Computed values

Crystal  Symmetry  System  Theory  Result  observed
La$_{2}$Au$_{17}$  #166  -  r2SCAN meta-GGA  enthalpy of formation -0.3 eV per atom  -
B$_{4}$C  #8  -  r2SCAN meta-GGA  enthalpy of formation -0.1 eV per atom  B4C (R-3m): formation enthalpy = -71.1 kJ/mol, or -0.147 eV/atom (298.15 K)
Sc5S2  C2/c  (100) surface  r2SCAN meta-GGA  r2SCAN E$_{ads}$(H$_{2}$, molecular) -0.14 eV  -
alpha-Zr(SO$_{4}$)$_{2}$  -  neutral missing Zr atom, Zr-rich  r2SCAN meta-GGA  E$_{f}$ 17.4 eV  -
Sr$_{3}$Sc$_{4}$O$_{9}$  #146  (01$\bar{1}$2) facet  r2SCAN meta-GGA  specific surface energy 1.0 J m⁻²  -
ZrP$_{2}$O$_{7}$  #58  gap: HSE06, wavelength: 589, thickness: 500  r2SCAN with independent particles and HSE06's gap  spread of the absorption onset energy E$_{onset}$ between polarisations 0.08 eV; absorption coefficient at 589 nm 0.00 per μm; photovoltaic efficiency limit for an absorber thickness of 500 nm 0.0 %; IPA optical dielectric constant 2.54; ν$_{d}$ 48.6  -
ScO  #59  interstitial C atom  DFT (PBEsol)  binding energy for single-C insertion -0.31 eV; volume change on inserting one C atom 5.9 Å³; M$_{tot}$(host cell + one C atom) − M$_{tot}$(host cell) 0.00 Bohr magnetons  -
YCoAl$_{2}$  #63  -  r2SCAN+rVV10  shear modulus 52 GPa; Young's modulus 133 GPa  -
AgCuHgSnSe$_{4}$  #82  (001) facet  r2SCAN+rVV10  specific surface energy 0.5 J m⁻²  -
RhGe  Pnma  -  r2SCAN meta-GGA  shear modulus 66 GPa; Young's modulus 175 GPa  -
SrMoO3  Imma  -  r2SCAN meta-GGA  enthalpy of formation -2.6 eV per atom  SrMoO3 (Pm-3m): formation enthalpy = -306 kcal/mol (298 K)
KInO$_{2}$  #166  start: r²SCAN  GW (G0W0 from r2SCAN)  computed band gap 4.2 eV  -
Sc$_{3}$SbTe$_{2}$  #166  -  r2SCAN+rVV10  shear modulus 41 GPa; Young's modulus 103 GPa  -
Ti$_{7}$Sn$_{3}$O$_{20}$  #65  substitutional P on the Ti site  the study of a defect in HSE06 (with r2SCAN's lattice and size correction)  deepest defect level from the nearest band edge (HSE06) 0.34 eV; HSE06 phosphorus donor ionization energy 0.34 eV  -
Zr3SiO8  I-42m  -  r2SCAN meta-GGA  computed band gap 4.5 eV  -
Ge2SiO6  C2/c  -  r2SCAN meta-GGA  calculated density 3.37 g/cm^3; formation energy with respect to competing phases 76 meV/atom; cohesive energy per atom 5.42 eV per atom  -